DFT results

TaMoCo5Al [Amm2], neutral Al-on-Co antisite (site 3 of 3), 32-atom cell; r²SCAN+rVV10; near-Fermi-level density of states (DOS, window half-width ≈ 0.4 eV) 0.788 states/eV per atom
La5 Ru2 [P-1, No. 2], point defect Ir_Ru, substitution level 1/8; DFT-HSE06; ΔE_sub -1.06 eV
Ag1 Mg1 Sr1 Zn1 [R3m, No. 160], neutral point defect Ag_Mg, 32-atom cell, μi = μi(pure element); SG4 (remark: doubtful: it includes the strain energy of another functional's geometry); defect formation energy 0.12 eV
As4 Cd1 Ge1 In2(100) surface [I-42m, No. 121], 9.0 Å thick; MACE-MPA-0+D3(BJ) (machine-learned potential); surface energy 0.98 J/m^2
Hg4 S1 Se2 Te1 [P1, No. 1]; TPSSh (remark: doubtful); calculated E_LUMO − E_HOMO 0.169 eV
Nb3 Zn1 [Pm-3n, No. 223], neutral point defect C_i, 32-atom supercell, Zn-rich conditions; DFT-PBEsol; defect formation energy 0.66 eV
Hf1 O6 Sr2 Zr1 [P4/m, No. 83]; BLYP (remark: doubtful: the cell and its end members may not have kept one structure); energy relative to the composition-weighted average of SrZrO3 and SrHfO3 in their Pmc21 forms 0.513 meV/atom
Cr3 Nb2 Ta2 [P3m1, No. 156]; MS-B86bl (remark: doubtful: it includes the strain energy of another functional's geometry); energy relative to the composition-weighted average of Ta4Cr3 and Nb4Cr3 in their P6/mmm forms 0.101 meV/atom